Calculated properties

Al<sub>2</sub>B<sub>4</sub>N<sub>5</sub>As in R3, no. 146, Zn substitutional on Al (site 2 of 2), 1 in 8 by DFT-r2SCAN → lattice parameter a 5.000 angstrom, c 15.11 angstrom, average distance from the dopant site to its 4 nearest neighbors 2.023 angstrom, lattice volume change on a per-atom basis 0.195 %
Ga<sub>3</sub>Al<sub>4</sub>P<sub>2</sub>As<sub>5</sub> in R3m, no. 160, Ge substitutional on As (site 1 of 5), 1 in 15 by DFT-r2SCAN → lattice parameter a 3.965 angstrom, c 68.30 angstrom, average distance from the dopant site to its 4 nearest neighbors 2.425 angstrom, lattice volume change on a per-atom basis 0.101 %
Mg<sub>3</sub>HfNi<sub>4</sub> in P4/mmm, no. 123 by DFT-r2SCAN → lattice parameter a 3.112 angstrom, c 11.94 angstrom, volumetric mass density 6.984 g/cm3, average nearest-neighbour interatomic distance 2.640 angstrom, min. internuclear distance 2.634 angstrom
ordered SnS<sub>0.75</sub>Se<sub>0.5</sub>Te<sub>0.75</sub> in Cm, no. 8, Ga substitutional on Sn (next to 3 S, 2 Se and 1 Te), 1 in 8 by DFT-r2SCAN → lattice parameter a 13.00 angstrom, b-axis lattice constant 8.203 angstrom, c 7.401 angstrom, average distance from the dopant site to its 6 nearest neighbors 2.656 angstrom, lattice volume change on a per-atom basis -2.027 %
Pt2PdAl in Fmmm, Sn substituting for Al, 1 in 8 by DFT-r2SCAN → lattice parameter a 7.685 angstrom, b-axis lattice constant 7.755 angstrom, c 7.987 angstrom, average distance from the dopant site to its 12 nearest neighbors 2.822 angstrom, lattice volume change on a per-atom basis 1.449 %
TaWRu6 in P4/mmm by DFT-r2SCAN → lattice parameter a 3.851 angstrom, c 7.713 angstrom
Cu<sub>2</sub>RhI<sub>6</sub> in R-3, no. 148 by r2SCAN+D3(BJ) → lattice parameter a 6.871 angstrom, c 19.41 angstrom, volumetric mass density 6.223 g/cm3, average nearest-neighbour interatomic distance 2.698 angstrom, mean nearest-neighbour (NN) distance of copper for a coordination number of 6 2.795 angstrom
ordered In<sub>0.5</sub>Ga<sub>0.375</sub>Al<sub>0.125</sub>Sb in Pm, no. 6 by DFT-r2SCAN → lattice parameter a 7.761 angstrom, b-axis lattice constant 4.473 angstrom, c 14.74 angstrom
6H-BaFeO<sub>3</sub> in P6<sub>3</sub>/mmc, no. 194, Mn substitutional on Fe (site 2 of 2), 1 in 6 by DFT-r2SCAN → lattice parameter a 5.637 angstrom, c 13.70 angstrom, average distance from the dopant site to its 6 nearest neighbors 1.915 angstrom, lattice volume change on a per-atom basis 0.687 %
Rb<sub>2</sub>CaZnF<sub>6</sub> in Fm-3m, no. 225 by DFT-HSE06 → lattice parameter a 8.602 angstrom
BaCuBiTe<sub>3</sub> in P-1, no. 2 by DFT-r2SCAN → lattice parameter a 4.460 angstrom, b-axis lattice constant 9.643 angstrom, c 9.778 angstrom
Zr<sub>3</sub>Fe<sub>2</sub>Ir in P4/mmm, no. 123, Ag substitutional on Ir, 1 in 4 by DFT-PBEsol → lattice parameter a 3.177 angstrom, c 9.646 angstrom, average distance from the dopant site to its 8 nearest neighbors 2.846 angstrom, lattice volume change on a per-atom basis 0.754 %